DFT results

According to HSE06 + transition-state theory with a kT/h prefactor, a Si dangling bond (backed by two Si and one O) near the interface of HfO2/SiO2 on Si(001) (model 2) (0.5 Å into the Si from interface 1, the upper (001) face of Si against SiO2, total charge -1, reaction: Si-H + H in a bond of the channel → bare Si + H2) (remark: one path at one site in one model; the bonds that change differ from those named; an end point may not be fully relaxed; the reactants have a lower arrangement; this method missed its lab check) has a decadic logarithm of the forward rate constant in 1/s, corrected for zero-point energy, at 125 °C of -0.6 and a decadic logarithm of the forward rate constant in 1/s, corrected for zero-point energy, at 400 °C of 5.1.
According to LC-ωPBE + transition-state theory with a kT/h prefactor, a Ga dangling bond (backed by three As) near the interface of Al2O3 on In0.5Ga0.5As(110) (1.2 Å into the In0.5Ga0.5As from interface 1, the upper (110) face of In0.5Ga0.5As against Al2O3, total charge 0, reaction: Ga• + H2 → Ga-H + H) (remark: one path at one site in one model; the released atom ends up bonded, not free; not checked against measurements) has a decadic logarithm of the forward rate constant in 1/s, corrected for zero-point energy, at 125 °C of -0.4 and a decadic logarithm of the forward rate constant in 1/s, corrected for zero-point energy, at 400 °C of 5.3.
According to r²SCAN+rVV10 + transition-state theory with a kT/h prefactor, a Si dangling bond (backed by three Si, a centre of the Pb family) near the interface of interface model 3 of SiO2 on Si(001) (0.9 Å into the Si from interface 1, total charge 0, reaction: Si-H + NH3 → Si-NH2 + H2) (remark: one path at one site in one model; not checked against measurements) has a decadic logarithm of the forward rate constant in 1/s, corrected for zero-point energy, at 125 °C of -2.8, a decadic logarithm of the forward rate constant in 1/s, corrected for zero-point energy, at 400 °C of 3.8, a base-10 logarithm of the reverse rate constant (s⁻¹) including zero-point energy at 125 °C of -2.5 and a base-10 logarithm of the reverse rate constant (s⁻¹) including zero-point energy at 400 °C of 4.0.
According to r²SCAN + transition-state theory with a kT/h prefactor, V_O near the HfO2/Si(001) interface (1.0 Å into the amorphous HfO2 from interface 2, the lower (001) face of Si against HfO2, total charge +1, reaction: H in the O vacancy → the vacancy + H on a nearby anion) (remark: one path at one site in one model; not checked against measurements) has a decadic logarithm of the forward rate constant in 1/s, corrected for zero-point energy, at 125 °C of -5.2, a decadic logarithm of the forward rate constant in 1/s, corrected for zero-point energy, at 400 °C of 2.4, a base-10 logarithm of the reverse rate constant (s⁻¹) including zero-point energy at 125 °C of 6.8 and a base-10 logarithm of the reverse rate constant (s⁻¹) including zero-point energy at 400 °C of 9.5.
According to r²SCAN+rVV10 + transition-state theory with a kT/h prefactor, an O vacancy near the HfO2/SiO2/Si0.75Ge0.25(001) interface (Si0.75Ge0.25 strained to Si) (1.2 Å into the amorphous SiO2 from interface 1, the upper (001) face of Si0.75Ge0.25 against SiO2, total charge 0, reaction: Si-Si + HF → Si-F + H-Si) (remark: one path at one site in one model; may include a change elsewhere in the stack; not checked against measurements) has a decadic logarithm of the forward rate constant in 1/s, corrected for zero-point energy, at 125 °C of 2.7, a decadic logarithm of the forward rate constant in 1/s, corrected for zero-point energy, at 400 °C of 7.1, a base-10 logarithm of the reverse rate constant (s⁻¹) including zero-point energy at 125 °C of -27.0 and a base-10 logarithm of the reverse rate constant (s⁻¹) including zero-point energy at 400 °C of -10.5.
According to r²SCAN+rVV10 + transition-state theory with a kT/h prefactor, V_O near the Al2O3/Si(001) interface (2.8 Å into the amorphous Al2O3 from interface 1, the upper (001) face of Si against Al2O3, total charge 0, reaction: the O vacancy + H2 → 2 H on its cations) (remark: one path at one site in one model; not checked against measurements) has a decadic logarithm of the forward rate constant in 1/s, corrected for zero-point energy, at 125 °C of 4.4, a decadic logarithm of the forward rate constant in 1/s, corrected for zero-point energy, at 400 °C of 8.1, a base-10 logarithm of the reverse rate constant (s⁻¹) including zero-point energy at 125 °C of -9.6 and a base-10 logarithm of the reverse rate constant (s⁻¹) including zero-point energy at 400 °C of -0.2.
At the r²SCAN+rVV10 + transition-state theory with a kT/h prefactor level, a regular Si-O bond near the interface of amorphous HfO2 on amorphous SiO2 (1.3 Å into the amorphous SiO2 from interface 1, total charge 0, reaction: among the atoms of Si-O + HCl, a step that breaks Cl-H and forms O-H and Si-Cl) (remark: one path at one site in one model; a more direct path may be much lower; more than one step, with one saddle converged; not checked against measurements) shows a decadic logarithm of the forward rate constant in 1/s, corrected for zero-point energy, at 125 °C of -21.4 and a decadic logarithm of the forward rate constant in 1/s, corrected for zero-point energy, at 400 °C of -7.1.
At the RPBE + transition-state theory with a kT/h prefactor level, a Si dangling bond back-bonded to three O atoms near the interface of SiO2 on Si0.75Ge0.25(110) strained to Si (4.3 Å into the amorphous SiO2 from interface 2, total charge 0, reaction: Si-H + H2O → Si-OH + H2) (remark: one path at one site in one model; may include a change elsewhere in the stack; not checked against measurements) shows a decadic logarithm of the forward rate constant in 1/s, corrected for zero-point energy, at 125 °C of 5.2, a decadic logarithm of the forward rate constant in 1/s, corrected for zero-point energy, at 400 °C of 8.6, a base-10 logarithm of the reverse rate constant (s⁻¹) including zero-point energy at 125 °C of -12.3 and a base-10 logarithm of the reverse rate constant (s⁻¹) including zero-point energy at 400 °C of -1.8.
According to HISS + transition-state theory with a kT/h prefactor, regular Ge–Ge pair bond in the near-interface region of GeO2 on Ge(001) (1.1 Å into the Ge from interface 1, total charge 0, reaction: Ge-Ge + HCl → Ge-Cl + H-Ge) (remark: one path at one site in one model; may include a change elsewhere in the stack; not checked against measurements) has a decadic logarithm of the forward rate constant in 1/s, corrected for zero-point energy, at 125 °C of -13.8, a decadic logarithm of the forward rate constant in 1/s, corrected for zero-point energy, at 400 °C of -2.7, a base-10 logarithm of the reverse rate constant (s⁻¹) including zero-point energy at 125 °C of 4.3 and a base-10 logarithm of the reverse rate constant (s⁻¹) including zero-point energy at 400 °C of 8.1.
According to RPBE + transition-state theory with a kT/h prefactor, a non-bridging O bonded to one Al near the a-Al2O3/1L MoS2 interface (0.9 Å into the amorphous Al2O3 from interface 2, total charge 0, reaction: O-H + H′2 → O-H′ + HH′) (remark: one path at one site in one model; not checked against measurements) has a decadic logarithm of the forward rate constant in 1/s, corrected for zero-point energy, at 125 °C of -10.4, a decadic logarithm of the forward rate constant in 1/s, corrected for zero-point energy, at 400 °C of -0.7, a base-10 logarithm of the reverse rate constant (s⁻¹) including zero-point energy at 125 °C of -10.4 and a base-10 logarithm of the reverse rate constant (s⁻¹) including zero-point energy at 400 °C of -0.6.
According to HISS + transition-state theory with a kT/h prefactor, an O vacancy near the SiO2/4H-SiC interface on the polar basal-plane faces (3.1 Å into the amorphous SiO2 from interface 1, the Si face, (0001), of 4H-SiC against SiO2, total charge 0, reaction: Si-Si + NH3 → Si-NH2 + H-Si) (remark: one path at one site in one model; the bonds that change differ from those named; an end point may not be fully relaxed; the reactants have a lower arrangement; not checked against measurements) has a decadic logarithm of the forward rate constant in 1/s, corrected for zero-point energy, at 125 °C of -1.0 and a decadic logarithm of the forward rate constant in 1/s, corrected for zero-point energy, at 400 °C of 4.9.
At the r²SCAN+rVV10 + transition-state theory with a kT/h prefactor level, an O vacancy near the interface of Al2SiO5 on GaN(0001) (3.0 Å into the amorphous Al2SiO5 from interface 1, the Ga face, (0001), of GaN against Al2SiO5, total charge 0, reaction: the O vacancy + H2 → 2 H on its cations) (remark: one path at one site in one model; may include a change elsewhere in the stack; not checked against measurements) shows a decadic logarithm of the forward rate constant in 1/s, corrected for zero-point energy, at 125 °C of 2.4, a decadic logarithm of the forward rate constant in 1/s, corrected for zero-point energy, at 400 °C of 6.9, a base-10 logarithm of the reverse rate constant (s⁻¹) including zero-point energy at 125 °C of -3.3 and a base-10 logarithm of the reverse rate constant (s⁻¹) including zero-point energy at 400 °C of 3.6.
At the r²SCAN+rVV10 + transition-state theory with a kT/h prefactor level, a regular Si-O bond near the Si4O5N2/Si(001) interface (1.4 Å into the amorphous Si4O5N2 from interface 1, total charge 0, reaction: among the atoms of Si-O + H2O, a step that breaks O-H and forms Si-O and O-H) (remark: one path at one site in one model; a more direct path may be much lower; not checked against measurements) shows a decadic logarithm of the forward rate constant in 1/s, corrected for zero-point energy, at 125 °C of -10.0, a decadic logarithm of the forward rate constant in 1/s, corrected for zero-point energy, at 400 °C of -0.4, a base-10 logarithm of the reverse rate constant (s⁻¹) including zero-point energy at 125 °C of 1.3 and a base-10 logarithm of the reverse rate constant (s⁻¹) including zero-point energy at 400 °C of 6.3.
At the r²SCAN+rVV10 + transition-state theory with a kT/h prefactor level, a non-defective Al–O bond near the interface of amorphous Al2O3 on the SnO(001) surface (1.5 Å into the amorphous Al2O3 from interface 1, total charge 0, reaction: Al-O + H2 → Al-H + H-O) (remark: one path at one site in one model; not checked against measurements) shows a decadic logarithm of the forward rate constant in 1/s, corrected for zero-point energy, at 125 °C of 7.6, a decadic logarithm of the forward rate constant in 1/s, corrected for zero-point energy, at 400 °C of 10.0, a base-10 logarithm of the reverse rate constant (s⁻¹) including zero-point energy at 125 °C of 7.7 and a base-10 logarithm of the reverse rate constant (s⁻¹) including zero-point energy at 400 °C of 10.1.
At the HISS + transition-state theory with a kT/h prefactor level, a host N atom near the interface of Si3N4 on Si(001) (2.3 Å into the amorphous Si3N4 from interface 2, total charge +1, reaction: H in a bond of the channel → H on the interface's N) (remark: one path at one site in one model; not checked against measurements) shows a decadic logarithm of the forward rate constant in 1/s, corrected for zero-point energy, at 125 °C of -18.1, a decadic logarithm of the forward rate constant in 1/s, corrected for zero-point energy, at 400 °C of -5.2, a base-10 logarithm of the reverse rate constant (s⁻¹) including zero-point energy at 125 °C of -12.9 and a base-10 logarithm of the reverse rate constant (s⁻¹) including zero-point energy at 400 °C of -2.1.
At the HISS + transition-state theory with a kT/h prefactor level, an O vacancy near the o-Hf0.5Zr0.5O2(100)/a-SiO2 interface (5.9 Å into the orthorhombic Hf0.5Zr0.5O2 from interface 1, total charge +2, reaction: H in the O vacancy + H on a nearby anion → the vacancy + H2) (remark: one path at one site in one model; the reactants have a lower arrangement; not checked against measurements) shows a decadic logarithm of the forward rate constant in 1/s, corrected for zero-point energy, at 125 °C of 0.8 and a decadic logarithm of the forward rate constant in 1/s, corrected for zero-point energy, at 400 °C of 6.0.
At the HISS + transition-state theory with a kT/h prefactor level, an As dangling bond (backed by two Ga and one As) near the interface of Al2O3 on As-terminated GaAs(001) (1.2 Å into the GaAs from interface 1, the upper As-terminated (001) face of GaAs against Al2O3, total charge 0, reaction: As-H → bare As + H on a nearby anion) (remark: one path at one site in one model; not checked against measurements) shows a decadic logarithm of the forward rate constant in 1/s, corrected for zero-point energy, at 125 °C of -9.5, a decadic logarithm of the forward rate constant in 1/s, corrected for zero-point energy, at 400 °C of -0.1, a base-10 logarithm of the reverse rate constant (s⁻¹) including zero-point energy at 125 °C of -0.9 and a base-10 logarithm of the reverse rate constant (s⁻¹) including zero-point energy at 400 °C of 5.0.
At the HSE06 + transition-state theory with a kT/h prefactor level, nitrogen vacancy near the interface of (0001)-oriented GaN with Al2O3 (6.1 Å into the GaN from interface 2, the N face, (000-1), of GaN against Al2O3, total charge +2, reaction: H in the N vacancy → the vacancy + H on a nearby anion) (remark: one path at one site in one model; not checked against measurements) shows a decadic logarithm of the forward rate constant in 1/s, corrected for zero-point energy, at 125 °C of -17.1 and a decadic logarithm of the forward rate constant in 1/s, corrected for zero-point energy, at 400 °C of -4.6.
According to r²SCAN + transition-state theory with a kT/h prefactor, a Si dangling bond (backed by two Si and one Ge, a centre of the Pb family) near the interface of SiO2 on Si0.5Ge0.5(001) strained to Si (0.9 Å into the Si0.5Ge0.5 from interface 1, total charge -1, reaction: Si-H + H in a bond of the channel → bare Si + H2) (remark: one path at one site in one model; the bonds that change differ from those named; the same calculation in HSE06 missed its lab check) has a decadic logarithm of the forward rate constant in 1/s, corrected for zero-point energy, at 125 °C of 4.0 and a decadic logarithm of the forward rate constant in 1/s, corrected for zero-point energy, at 400 °C of 7.9.